Al2 Cu1 (I4/mcm), substrate-free layer, 0.99 nm thick, parallel to the (110) plane, 9 atomic layers, Al termination on both faces, as-cut d_12 = 1.35 Å to the subsurface Al layer, ordered O overlayer on the top face, coverage 4.9 atoms nm⁻² by r2SCAN -> relaxed interlayer spacing (layers 1 and 2 from the top) 1.529 Å, relaxed interlayer spacing (layers 2 and 3 from the top) 0.571 Å, relaxed interlayer spacing (layers 3 and 4 from the top) 0.870 Å
Ir (Fm-3m), substrate-free layer, 0.68 nm thick, parallel to the (110) plane, slab of 5 atomic layers, ordered Cl adlayer (9.5 atoms/nm²) on the top surface by r2SCAN (remark: magnetic here, unlike the bulk, perhaps spuriously) -> relaxed interlayer spacing (layers 1 and 2 from the top) 1.243 Å, relaxed interlayer spacing (layers 2 and 3 from the top) 1.370 Å, relaxed interlayer spacing (layers 3 and 4 from the top) 1.528 Å
Rh (Fm-3m), substrate-free layer, 1.1 nm thick, parallel to the (111) plane, slab of 5 atomic layers, ordered Cl adlayer (8 atoms/nm²) on the top surface by r2SCAN -> relaxed interlayer spacing (layers 1 and 2 from the top) 2.166 Å, relaxed interlayer spacing (layers 2 and 3 from the top) 2.211 Å, relaxed interlayer spacing (layers 3 and 4 from the top) 2.180 Å
Mo1 P1 (P-6m2), substrate-free layer, 1.75 nm thick, parallel to the (0001) plane, 11-layer slab, P-terminated on both sides by r2SCAN -> relaxed interlayer spacing (layers 1 and 2 from the top) 1.559 Å, relaxed interlayer spacing (layers 2 and 3 from the top) 1.630 Å, relaxed interlayer spacing (layers 3 and 4 from the top) 1.574 Å
TaN (P-6m2), free-standing 1.27 nm thick (10-10) film, 10 atomic layers, unlike faces with the top one Ta-terminated by r2SCAN -> relaxed interlayer spacing (layers 1 and 2 from the top) 0.853 Å, relaxed interlayer spacing (layers 2 and 3 from the top) 1.683 Å, relaxed interlayer spacing (layers 3 and 4 from the top) 0.855 Å
Al1 Co1 (Pm-3m), substrate-free layer, 0.71 nm thick, parallel to the (100) plane, 5-layer slab, Al-terminated on both sides by PBEsol -> relaxed interlayer spacing (layers 1 and 2 from the top) 1.300 Å, relaxed interlayer spacing (layers 2 and 3 from the top) 1.492 Å, relaxed interlayer spacing (layers 3 and 4 from the top) 1.492 Å
Al1 Pt1 (P2_13), substrate-free layer, 0.56 nm thick, parallel to the (111) plane, asymmetric slab of 8 atomic layers, Pt-terminated top surface cut 0.87 Å above the next Al layer by r2SCAN -> relaxed interlayer spacing (layers 1 and 2 from the top) 0.586 Å, relaxed interlayer spacing (layers 2 and 3 from the top) 0.834 Å, relaxed interlayer spacing (layers 3 and 4 from the top) 0.958 Å
MoSi2 (I4/mmm), free-standing 1.17 nm thick (001) film, 9 atomic layers, both faces Si-terminated and cut 1.29 Å above the next Mo layer, with 9.7 Cl atoms/nm² adsorbed in an ordered layer on the top face by r2SCAN -> relaxed interlayer spacing (layers 1 and 2 from the top) 1.306 Å, relaxed interlayer spacing (layers 2 and 3 from the top) 1.264 Å, relaxed interlayer spacing (layers 3 and 4 from the top) 1.316 Å